Formula & Symmetry & System & Functional & Remark & Result & experiment \\
\hline
Mg3Sb2 & P-3m1 & -1% uniaxial strain along [11-20] & r²SCAN & - & E_strain 0.444 meV atom⁻¹; uniaxial stress (tension positive) -0.555 GPa & - \\
AlGaScN₃ & #156 & - & PET-MAD-S 1.6 (machine-learned potential) & - & E_form -1.26 eV atom⁻¹ & - \\
ZrSiC₂ & #186 & - & PBE & doubtful: it includes the strain energy of another functional's geometry & E_form -0.02 eV atom⁻¹ & - \\
Ge₃Si & #115 & -1.5% biaxial strain in the (001) plane & GFN1-xTB (tight binding) & - & V/N 23.4 A^3/atom & - \\
TiHfCP & P4/mmm & - & r²SCAN & - & C13 62.50 GPa; C33 462.3 GPa; C44 97.81 GPa; νH 0.216; longitudinal sound velocity vl (polycrystalline) 6.608 km/s; transverse wave speed cT in a polycrystalline solid 3.978 km/s & - \\
Ba2SO & P4/mmm & - & PET-OMAD-S (machine-learned potential) & doubtful: the cell and its end members may not have kept one structure & E_mix (ref. BaS and BaO, both Fm3̄m) 210.8 meV atom⁻¹ & - \\
TiZrN₂ & #160 & - & PBEsol & - & V/N 13.3 A^3/atom & - \\
TiOS & #198 & - & LDA & - & effective mass of electrons 1.01 mₑ & - \\
AlGa₂P₂Sb & #119 & - & PBEsol & - & theoretical band gap 0.47 eV & - \\
NiMoRu₂ & #187 & - & PBEsol & - & density of electronic states g(E) within roughly 0.2 eV on either side of the Fermi level 1.314 states/eV per atom; average Fermi velocity 3.089 10⁵ m/s; G_VRH 119.9 GPa; polycrystalline Young's modulus (Hill) 315.5 GPa; C11 442.2 GPa; C12 211.1 GPa & - \\
Be & P63/mmc & - & CHGNet 0.3.0 (machine-learned potential) & without LO-TO splitting & ω_max(Γ) 527 cm^-1 & - \\
ZB gallium arsenide & - & +1.5% uniaxial strain along [001] & PBEsol & - & mass density 5.187 g cm⁻³; mean nearest-neighbour (NN) spacing 2.468 Å; min. As–1NN distance 2.468 Å; maximum first-shell bond length around arsenic 2.468 Å; average strain perpendicular to the loading direction -0.466 % & unstrained GaAs (cubic, F-43m): density = 5.32 g/cm³ (298 K) \\